{"compound": "trigonal SrLaAg2P2", "space_group": "P-3m1, #164", "method": "PBEsol", "elastic stiffness constant C33 [GPa]": 91.52, "elastic stiffness constant C44 [GPa]": 38.11, "direction-averaged Drude plasma frequency [eV]": 2.474, "unscreened plasma energy in the basal plane [eV]": 2.831, "ħω_p,c [eV]": 1.528, "product of resistivity and electron mean free path, averaged over directions [10⁻¹⁶ Ω m²]": 30.56}